DFT results

* Ni1 Si1 Zr1(001) surface in I4/mmm, No. 139, 12.9-Å-thick slab: PBEsol vacuum work function 3.02 eV
* Bi1 Sc3 Te2(110) surface in I4/mmm, No. 139, 8.8-Å-thick slab: TM vacuum work function 3.38 eV